Cd₂SSe (space group #156), (112̄0)-oriented surface, t_film = 6.4 Å; HSEsol; electron affinity 3.89 eV
InGaSb2 (space group Pmn21); PBEsol; ΔH_f -0.09 eV/atom
calcium telluride, slab model of the (110) surface, t ≈ 9 Å, outermost Ca atoms replaced with Zn; HSE06 (remark: doubtful: the step to a band edge, which was taken from another method's bands, may not hold here); theoretical band-gap energy 0.81 eV
Pb₃Ta₃SeS₅ (space group #157); LDA; ΔH_f -0.98 eV/atom